Calculated properties

A W substitutional on Zn in ordered Mg₀.₁₂₅Zn₀.₈₇₅Se in F4̄3m, No. 216 (ordered alloy, Wyckoff position 4b, coordinated by 4 Se at an average distance of 2.47 Å) was studied in DD-RSH-CAM, where its q_max (stable charge states) equals 2 e and its lowest stable charge state equals -1 e. The removal of one surface atom as WF(g) on initially clean W(100) after adsorption of 7.5 F atoms per nm² (surface area of 0.80 nm² per cell) was studied in r2SCAN+rVV10 (remark: not checked against measurements; an upper bound; r2SCAN+rVV10's magnetism here may be an artefact), where its E_rem, lowest value among the sites found, any ligands sourced from the surface equals 8.54 eV. The reaction Hf* + 4 F* + 2 CH3OH(g) → HfF2(OCH3)2(g) + 2 HF(g) at the added Hf atom (originally bonded to 6 F) on HfF₄(100) with one added HfF₄ unit (surface area of 1.52 nm² per cell) was studied in rev-vdW-DF2//r2SCAN+rVV10 (remark: r2SCAN+rVV10 missed its lab check on which materials etch), where its energy of the overall reaction per atom removed equals 2.14 eV. Within DFT (r2SCAN), Co at the Ir/β-Si₃N₄ coincidence phase boundary, (111) plane of Ir against (0001) plane of β-Si₃N₄ (Γ = 1/1.60 atoms/nm², 25:3 interface supercell, twisted by 30°, Si₃N₄ lattice strained 3.2% and 3.2%) (remark: this method missed its lab check; an idealized interface, with no sites tried inside the Si3N4; the fracture surfaces are metastable) is found to have a ΔW_sep per solute atom (Rice-Wang), solute on the Ir fracture surface, negative for embrittlement of 0.12 eV and a change in work of separation per unit area (solute on the Ir fracture surface) of 0.01 J/m². Within DFT (r2SCAN), an O atom (bonded to 3 Ga; 3.32 Å from the defect) at an O vacancy (charge 0; the missing O was bonded to 1 Ga and 3 Zn; nearest metals Zn at 1.7 Å, Zn at 1.8 Å, Zn at 1.9 Å, Ga at 3.0 Å and Zn at 3.2 Å) in amorphous Ga-Zn-O with Ga:Zn = 1:2 (remark: not checked against measurements; a learned potential made the glass; includes a lasting rearrangement of the glass; with the core hole its sign may differ) is found to have an initial-state O 1s binding energy relative to the average for oxygen in the defect-free film of 0.97 eV and an O 1s BE shift (initial state only, same atom, defective minus pristine) of 0.06 eV. Within DFT (r2SCAN), ZrAl₃ in I4/mmm, No. 139 (DO₂₃, (010) plane sheared in [100], with full relaxation of the other stresses) is found to have a separation of the zirconium–aluminum neighbours most extended by the load when sheared to 0% strain of 2.830 Å, a separation of the zirconium–aluminum neighbours most extended by the load when sheared to 1.4% strain of 2.851 Å, a separation of the zirconium–aluminum neighbours most extended by the load when sheared to 3.5% strain of 2.883 Å, a separation of the zirconium–aluminum neighbours most extended by the load when sheared to 7% strain of 2.941 Å, a separation of the zirconium–aluminum neighbours most extended by the load when sheared to 10.5% strain of 3.004 Å and a separation of the zirconium–aluminum neighbours most extended by the load when sheared to 14% strain of 3.073 Å. Within DFT (r2SCAN), an O atom (bonded to 4 Zn; 2.74 Å from the defect) at an O vacancy holding one H (charge -1; as H on metal; the missing O was bonded to 3 In and 1 Zn; nearest metals In at 2.1 Å, In at 2.1 Å, In at 2.4 Å, Zn at 2.4 Å and Zn at 3.0 Å) in glassy InGaZnO₄ (remark: not checked against measurements; a learned potential made the glass; it may ionize in a larger cell; metals trap two of the electrons, and in HSE06 such forms are almost never as stable as charge +1; without the cell's charged background, about 0.2 eV higher per unit of positive charge; with the core hole its sign may differ) is found to have an initial-state O 1s binding energy relative to the average for oxygen in the defect-free film of 0.07 eV and an O 1s BE shift (initial state only, same atom, defective minus pristine) of 0.07 eV. Within hybrid DFT (HSE06), a Zn interstitial in rhombohedral BaTiO₃ (remark: a lower state may be missing; a further charge may be stable; this method missed its lab check) is found to have a q_max (stable charge states) of 2 e and a lowest stable charge state of 0.00 e. Within ωB97X-D3(BJ), the gas-phase reaction CoCp2 + Si(OCH3)(OSiH3)3 → Co(CH3O)Cp + Si(OSiH3)3(cyclo[CHCHCHCHCH]) (second reactant: a molecular model of a methoxy group; surface modeled: silica) (remark: another of the model's groups binds in the highest saddle, which may lie too low) is found to have a ΔS‡_quartet at 298 K and 1 bar versus separated reactants of -223.7 J/(mol K) and a ΔZPE‡, quartet, vs. separated reactants of 5.3 kJ/mol. Ti diffusion by exchange with a vacancy in Mo₃Al in Pm3̄n, No. 223 (substituting for Mo, as a complex with a vacant Mo site) was studied in DFT (r2SCAN) (remark: not checked against measurements), where its Eb(solute–vacancy), with Eb > 0 for attraction equals 0.12 eV. the reaction Si2H6* → 2 SiH3* on Rh(111) precovered with 2.5 Me-amd per nm² (1.57 nm² cell, Me-amd: N,N'-dimethylacetamidinate) was studied in r2SCAN+rVV10//rev-vdW-DF2 (remark: the same calculation in rev-vdW-DF2 missed its lab check on clean surfaces' barriers; it may split as it lands; the path may rise further; only an estimate, as no saddle converged; the slab's lower magnetic state isn't used; further bonds break past the saddle), where its activation energy from the adsorbed reactant equals 0.01 eV. Within binary-encounter-Bethe (BEB) theory on Hartree-Fock orbitals with an ωB97M-V threshold, gaseous Ir(acac)2 (name: bis(acetylacetonato)iridium) (remark: not checked against measurements) is found to have a total cross section for ionization by electron impact at 8 eV of 0.0988 Å², a total cross section for ionization by electron impact at 10 eV of 0.719 Å² and a total cross section for ionization by electron impact at 12 eV of 2.05 Å². SiMe3(NMe2) adsorbed on fluorinated rutile SnO2(110), with 4.7 terminal F and 4.7 bridging F per nm² (coverage 0.78 per nm², reacted: its Si on 2 F, rearranged, and in the adsorbate 1 Si-C bond opened and 1 C-N bond formed) was studied in RPBE-D3//r2SCAN+rVV10 (remark: not checked against measurements; electrons probably enter the slab's conduction band, so it's sensitive to the cell and method; depends on the slab's thickness; other products may be lower), where its reactive adsorption energy relative to the gas-phase molecule (negative = exothermic) equals -2.77 eV. Within r2SCAN with a full core hole, an O atom (neighbours Ga at 1.81 Å (which has 4 O), Ga at 1.93 Å (5 O), Zn at 1.97 Å (4 O); 2.85 Å from the defect) at an O vacancy (charge +2; the missing O was bonded to 2 Ga and 1 Zn; nearest metals Ga at 1.6 Å, Ga at 2.4 Å, Zn at 2.8 Å, Ga at 3.4 Å and Ga at 3.6 Å) in amorphous Ga-Zn-O with Ga:Zn = 5:1 (remark: such values missed their lab check; a learned potential made the glass) is found to have an O K-edge XAS onset shift vs. the same atom in the defect-free structure of 0.30 eV and a shift of the intensity-weighted mean energy of the O K-edge absorption vs. the same atom with the defect absent of -0.08 eV. A Si–O defect pair (Si_C–Oᵢ) in 4H-SiC (C k-site, spin moment 0 μB at q = +2, 1 μB at q = +1, not the ground-state structure at q = +2 but a metastable one) was studied in DD-r2SCAN (remark: one charge is never the lowest (negative U); such values missed their lab check), where its Franck–Condon relaxation energy in charge state +2 after a vertical transition from charge state +1 equals 1.31 eV, its Huang-Rhys parameter for charge state +2, from the relaxed geometry of charge state +1 equals 31, its energy of the effective phonon mode at charge +2, 1D configuration coordinate for the +2/+1 transition equals 41 meV, its Franck–Condon relaxation energy in charge state +1 after a vertical transition from charge state +2 equals 1.18 eV, its Huang-Rhys parameter for charge state +1, from the relaxed geometry of charge state +2 equals 29 and its energy of the effective phonon mode at charge +1, 1D configuration coordinate for the +2/+1 transition equals 39 meV. Within PBEsol on r2SCAN+rVV10 geometries, an isolated TiO₂(101) slab of 6 cation layers cleaved from bulk anatase (I41/amd) ((2×1) slab cell, clean, 2 Sc-for-Ti substitution and 1 V_O per 39 Å² surface unit cell, dopants at the slab centre) (remark: not checked against measurements) is found to have a solution energy (taking up bixbyite Sc2O3 and giving off rutile TiO2) of 0.834 eV per Sc and a magnitude of the change in the vacuum-level step ΔE_vac due to doping of 0.20 eV. Within PBEsol on rescaled r2SCAN geometries, a pair of Cu atoms, each substituting for Ru, in Ru in P6₃/mmc, No. 194 (96-site supercell, pair separation 4.31 Å, lattice-site separation 4.27 Å, 3 common host neighbors) (remark: the same calculation in r2SCAN missed its lab check on indium's pairs in Cu and Ag) is found to have an Eb (positive if bound) of 0.013 eV. Within LAK on r2SCAN geometries, a Ga atom (bonded to 5 O; to 4 O without the defect; 3.64 Å from the defect) at an O vacancy (charge 0; the missing O was bonded to 3 Ga; nearest metals Ga at 1.4 Å, Ga at 1.7 Å, Ga at 2.3 Å, Ga at 3.3 Å and Ga at 3.4 Å) in amorphous Ga2O3 (remark: such values missed their lab check; a learned potential made the glass; includes a lasting rearrangement of the glass) is found to have a ⁷¹Ga QCC (C_Q) of -24.0 MHz. Co substituting for Mo at the coincidence interface of tetragonal MoSi2(110) with β-Si3N4(0001) (one solute atom per 0.53 nm², matched at 3:1 surface cells, rotated by 29.9°, Si3N4 strained by 3.1% and 2.8%) was studied in DFT (r2SCAN) (remark: this method missed its lab check; an idealized interface, with no sites tried inside the Si3N4; the fracture surfaces are metastable), where its free-surface minus interface segregation energy per solute atom (Rice-Wang, negative = embrittling), with the solute on the MoSi₂ fracture surface equals 0.56 eV and its change in work of separation per unit area, solute on the MoSi₂ fracture surface equals 0.17 J/m². Within DFT (r2SCAN), an O vacancy holding one H in amorphous In-Ga-Sn oxide (In:Ga:Sn = 4:1:1) (mean over sites) (remark: a learned potential made the glass; not checked against measurements; leaves out levels buried in the valence band, so may be too shallow; some of its traps are shallow in r2SCAN, and may ionise in a larger cell) is found to have an occupied defect-state KS energy minus CBM energy, charge -1 of -0.15 eV. A Si atom (in Cl4Si2; bonded to 2 Cl and Si, and to N of the surface; one of 2 alike) of reacted Si2Cl6 (split into Cl4Si2 (on Ga and N) and 2 × Cl (on Ga)) on clean (101̄0) surface of GaN (at a coverage of 1.01/nm²) was studied in r2SCAN on r2SCAN+rVV10 geometries (remark: other products may be lower), where its net Bader charge of the silicon atom in the ground state equals 2.18 e, its final-state Bader charge of Si, including the core-hole charge equals 1.48 e and its change in adsorbate Bader electron population from the ground state to the core-hole state (overestimates electron transfer) equals 0.46. Within DFT (PBEsol), the band of the bend of OH bonded to In and Si (one mode per cell) at the reacting site before the step In-O-H* + HfCl4 → In-O-HfCl3* + HCl (earlier: InMe3 binds at O-H and loses Me as CH4, then H2O replaces the grafted group's Me with OH, releasing CH4 (twice)) on α-cristobalite SiO₂(101) with a single-silanol density of 4.9 nm⁻² (in-plane cell area of 1.6 nm²) (remark: not checked against measurements; rough, from few k-points) is found to have an IIR per cell (in-plane, x + y) of 120 km/mol. Within TASK on r2SCAN geometries, BP:Si (F-43m, N_Si = 6.7×10²⁰ cm⁻³, 1.56% of P sites) (periodic dopants in the neutral charge state, lattice vectors of the r2SCAN-relaxed undoped host, spin-orbit effects omitted) (remark: not checked against measurements) is found to have a Fermi level position below the valence band maximum of 0.248 eV and a distance of the Fermi level below the bottom of the conduction band of 1.657 eV. Within DFT (r2SCAN), an In atom (with a share of the trapped electrons; neighbours O at 2.10, 2.15, 2.19, 2.33 and 2.60 Å; nearest metal In at 3.10 Å; 1.85 Å from the defect) at an O vacancy (charge 0; the missing O was bonded to 3 In; nearest metals In at 1.7 Å, In at 1.8 Å, In at 2.1 Å, In at 3.5 Å and In at 3.8 Å) in amorphous In-Zn oxide (In:Zn = 5:1) (remark: such values missed their lab check, which had only other elements; a learned potential made the glass; it may ionize in a larger cell) is found to have a ¹¹⁵In quadrupolar coupling constant C_Q of 226 MHz and an asymmetry parameter of the nuclear quadrupole interaction of 0.37. N diffusion along the coincidence interface of Cu(111) with Ta-terminated trigonal Ta2N(0001) (matched at 13:9 surface cells, rotated by 13.9°, Ta2N strained by -1.2% and -1.2%) was studied in DFT (r2SCAN) (remark: this method missed its lab check; an idealized interface; some host atoms leave their sites in the lowest form; may depend on the cell's width), where its barrier to interstitial diffusion of N along [1̄01] equals 1.26 eV and its barrier to interstitial diffusion of N along [12̄1] equals 1.26 eV. Within DFT (r2SCAN), a N–Nb defect pair (N_S–Nb_Mo) in 2H-MoS₂ (2H polytype, at the measured lattice, charge 0, atom: Nb with 1 N at 2.02 Å and 5 S at 2.46 to 2.49 Å, part of the defect) is found to have a net Bader charge on Nb in the ground state of 1.76 e. Within DFT (r2SCAN), a Hf interstitial in Al₃Hf in I4/mmm, No. 139 (TiAl3 prototype, Pearson symbol tI8) (remark: not checked against measurements; its lowest form is Hf on Al's site plus Al interstitial; a lower path may exist) is found to have an activation volume of migration in the basal plane of 4.3 Å^3, an effective attempt frequency from the Vineyard formula, within the basal plane of 1.6 THz and a magnitude of the imaginary frequency at the saddle point for basal-plane migration of 1.5 THz. Within hybrid DFT (HSE06), an O vacancy with added 2 H near the interface of amorphous Al2O3 on ZnO(11-20) (distance from interface 1 into the amorphous Al₂O₃: 0.5 Å) (remark: one site in one model) is found to have a net magnetic moment (spin only) in charge state 0 of 0.00 Bohr magnetons. N-vacancy defect near the interface between Al₂SiO₅ and GaN(0001) (GaN side of interface 2, the N-face (0001̄) of GaN facing Al₂SiO₅, 6.2 Å in, 4 Ga neighbours) was studied in hybrid DFT (HSE06) (remark: one site in one model; this method missed its lab check), where its defect transition level (+3/+1) above EV of GaN equals 0.42 eV, its trap level (+3/+1) below EC of GaN equals 2.79 eV, its thermodynamic charge-state transition energy (+3/+1) measured from the valence band top of amorphous Al₂SiO₅ equals 1.37 eV, its EC − Et (+3/+1, a-Al₂SiO₅) equals 4.35 eV, its defect transition level (+1/0) above EV of GaN equals 2.98 eV and its trap level (+1/0) below EC of GaN equals 0.23 eV. A neutral Zn atom on Ga's site in H-covered GaN(0001̄) surface (H-covered to 0.75 monolayer, 1.05 nm² periodic surface cell) was studied in r2SCAN+rVV10 (remark: the polar slab has an unscreened field), where its Bader charge of the Zn atom in the second atomic layer equals 1.15 e, its Zn Bader charge (4th atomic layer) equals 1.13 e and its net Bader charge on the Zn atom in the sixth atomic layer equals 1.14 e. Within harmonic transition-state theory on RPBE//rev-vdW-DF2, COOH* → CO* + OH* on the Al/Cu-terminated θ-CuAl₂(101) surface (remark: the saddle is mainly another motion than the bond's breaking) is found to have a log10 k_fwd (s⁻¹) at 200 °C of 7.2, a log10 k_fwd (s⁻¹) at 300 °C of 8.3, a log10 k_fwd (s⁻¹) at 400 °C of 9.1 and a 300 °C reverse rate constant per site at unit coverages, log10(k/s⁻¹) of 5.3. The reaction Si-O + HCl → Si-Cl + H-O of one molecule with one Si-O bond in amorphous Hf2Si2O5N2 (at one 1.62 Å bond picked as typical, with the attacked Si bonded to 4 O, and the leaving O to 1 Si and 2 Hf at angles of 125° and 126° to the bond) was studied in r2SCAN+rVV10 (remark: this method missed its lab check on reaction energies; a learned potential made the glass; other bonds change too; the search is unsure in glasses with a metal; the molecule falls apart with no barrier; the attacked bond doesn't fully break), where its change in Gibbs free energy on reaction at 1 bar per gaseous species and 25 °C equals 3.15 eV, its change in Gibbs free energy on reaction at 1 bar per gaseous species and 400 °C equals 3.75 eV and its change in Gibbs free energy on reaction at 1 bar per gaseous species and 900 °C equals 4.52 eV.